First-principles data

Si(100)-(2×1), with one H on each dimer atom, after 6.8 exchanges per nm² of H for Cl, one impact of a neutral 25 eV Ar atom, incident along the normal, on a line that passes 1.95 Å from Cl 1.9 Å above the top and 1.23 Å from Si 2.5 Å below the top, slab at 0 K, depths below the host's highest atom, negative above it | r²SCAN molecular dynamics (remark: one trajectory, not a mean) | increase in potential energy at t = 670.3 fs 8.03 eV
Mo(110) + 0.5 ML O (3-fold hollow, 2×1), one impact of a neutral 35 eV Ar atom, along the surface normal, aiming point 0.1 Å from the uppermost Mo atom, trajectory missing O 1.1 Å above the top by 1.77 Å and O 1.1 Å above the top by 1.78 Å, 0 K slab, depth d > 0 below the host's highest atom, d < 0 above it | r²SCAN molecular dynamics (remark: one trajectory, not a mean) | increase in potential energy at t = 1 fs -0.03 eV | increase in potential energy at t = 6 fs 0.03 eV | increase in potential energy at t = 11 fs 0.65 eV | increase in potential energy at t = 16 fs 3.25 eV | increase in potential energy at t = 22.4 fs 17.58 eV | increase in potential energy at t = 24.7 fs 24.15 eV
initially bare TiN(100), then modified (N replaced by 3 Cl: 2.8 per nm²), recoil ejection of TiCl2 from the surface, kick along the outward normal to the group TiCl2 as a whole with ligands that it shared with its neighbours, which has 3 Ti-N and 5 Cl-Ti bonds to the surface and whose Ti lies 2.69 Å below the highest atom, 0.71 nm² cell at 0 K, one trajectory after a recoil of 11.29 eV | r²SCAN molecular dynamics | increase in potential energy at t = 133.52 fs 6.68 eV | increase in potential energy at t = 161.01 fs 6.53 eV | increase in potential energy at t = 191.89 fs 6.70 eV | increase in potential energy at t = 227.66 fs 7.04 eV | increase in potential energy at t = 269.77 fs 6.90 eV | increase in potential energy at t = 320.02 fs 6.91 eV
(100) germanium substrate, originally bare with buckled dimers in a p(2×2) pattern, that has taken up 0.8 × 10¹⁴ O atoms cm⁻², recoil ejection of Ge from the surface, kick along the outward normal to Ge, 2 Ge-Ge and 1 Ge-O bonds to the surface, 0.07 Å below the highest atom, 1.28 nm² cell at 0 K, one trajectory at 6.258 eV recoil | r²SCAN molecular dynamics | increase in potential energy at t = 14.26 fs 0.75 eV | increase in potential energy at t = 26.61 fs 1.89 eV | increase in potential energy at t = 43.88 fs 3.01 eV | increase in potential energy at t = 67.88 fs 3.05 eV | increase in potential energy at t = 94.88 fs 3.04 eV | increase in potential energy at t = 127.88 fs 3.17 eV
W(110) surface, bare before 7.1 Cl per nm² were added, one impact of a neutral 25 eV Ar atom, incident along the normal, aimed at a point 0.1 Å from the highest atom, which is Cl, on a line that passes 0.08 Å from Cl 1.9 Å above the top and 1.30 Å from W 0.1 Å below the top, slab at 0 K, depths below the host's highest atom, negative above it | r²SCAN molecular dynamics (remark: one trajectory, not a mean) | increase in potential energy at t = 78.7 fs 9.76 eV | increase in potential energy at t = 104.5 fs 13.99 eV | increase in potential energy at t = 125.9 fs 14.99 eV | increase in potential energy at t = 148.3 fs 15.61 eV | increase in potential energy at t = 170.6 fs 14.57 eV | increase in potential energy at t = 192.9 fs 12.28 eV
amorphous SiO$_{2}$ with 1.4 free OH groups per nm², one impact of a neutral 50 eV Ar atom, incident at 55° from the normal, on a line that passes 1.36 Å from O 3.6 Å below the top and 1.60 Å from O 4.2 Å below the top, slab at 0 K, depths below the host's highest atom, negative above it | r²SCAN molecular dynamics (remark: the total energy wasn't well conserved; one trajectory, not a mean; a learned potential made the glass) | increase in potential energy at t = 508.3 fs 12.23 eV
fluorinated m-HfO$_{2}$(001) with a bridging-F coverage of 7.6 nm⁻², subsequently modified by exchanging O for 2 F at 0.9 nm⁻², recoil ejection of HfF4 from the surface, Hf at z$_{top}$ − 1.70 Å (z$_{top}$ = highest atom), HfF$_{4}$ kicked as one unit along the outward normal with its shared ligands, bonded to the surface via 3 Hf-O and 3 F-Hf, A = 1.06 nm², T = 0 K, 12.74 eV recoil, single trajectory | r²SCAN molecular dynamics (remark: may be off, as the trajectory didn't conserve energy well) | increase in potential energy at t = 16.79 fs 1.70 eV | increase in potential energy at t = 37.59 fs 3.33 eV | increase in potential energy at t = 58.58 fs 4.56 eV | increase in potential energy at t = 85.58 fs 6.83 eV | increase in potential energy at t = 117.35 fs 8.04 eV | increase in potential energy at t = 154.68 fs 8.20 eV
bare Pt(110) slab, recoil ejection of Pt from the surface, primary knock-on atom: outermost Pt with 7 Pt–Pt bonds to the surface, 6.973 eV along the outward normal, 0.87 nm² simulation cell, 0 K, one trajectory | r²SCAN molecular dynamics | increase in potential energy at t = 236.06 fs 6.20 eV | increase in potential energy at t = 314.06 fs 6.25 eV
bare Si$_{0.5}$Ge$_{0.5}$(100)-p(2×2) with asymmetric dimers, one impact of a neutral 5 eV H atom, incidence ⊥ surface, top-layer Ge 0.80 Å off the incident axis, another Ge 1.81 Å off it at depth 1.5 Å, slab T = 0 K, depth from the top host atom (+ below, − above) | r²SCAN molecular dynamics (remark: one trajectory, not a mean) | increase in potential energy at t = 80.1 fs 0.17 eV
F/Al(110) at a coverage of 6.7 atoms/nm², recoil ejection of AlF from the surface, 4.446 eV outward recoil normal to the surface applied to all of AlF including shared ligands, one trajectory, 7 Al-Al and 1 F-Al bonds to the surface, Al 3.85 Å below the highest atom, A = 0.90 nm², T = 0 K | r²SCAN molecular dynamics | increase in potential energy at t = 13.79 fs 0.80 eV | increase in potential energy at t = 26.03 fs 1.80 eV | increase in potential energy at t = 47 fs 2.58 eV | increase in potential energy at t = 79.69 fs 2.68 eV | increase in potential energy at t = 128.72 fs 3.35 eV | increase in potential energy at t = 171.22 fs 3.45 eV
F-doped ML MoS$_{2}$, 2.9 nm⁻² of F on S sites, recoil ejection of MoF from the surface, 11.29 eV recoil along the outward surface normal applied to MoF as a unit, bridging ligands included, 3 Mo-S, 2 Mo-F and 1 F-Mo surface bonds, Mo 1.51 Å beneath the topmost atom, 1.40 nm² supercell, T = 0 K, single MD trajectory | r²SCAN molecular dynamics | increase in potential energy at t = 133.88 fs 7.09 eV | increase in potential energy at t = 164.79 fs 7.03 eV | increase in potential energy at t = 193.4 fs 6.90 eV | increase in potential energy at t = 231.2 fs 7.20 eV | increase in potential energy at t = 267.16 fs 7.90 eV
initially bare cubic TaN(100), then modified (added O: 10.4 per nm²), recoil ejection of O from the surface, individual trajectory of oxygen recoiling perpendicularly outward from the very top of the slab, initial kinetic energy 9.677 eV, 2 O–Ta bonds to the surface, 0 K, 0.77 nm² cell | r²SCAN molecular dynamics | increase in potential energy at t = 5.14 fs 1.85 eV | increase in potential energy at t = 11.28 fs 4.99 eV | increase in potential energy at t = 19.58 fs 7.08 eV | increase in potential energy at t = 30.57 fs 7.98 eV | increase in potential energy at t = 44.23 fs 8.45 eV | increase in potential energy at t = 60.1 fs 8.68 eV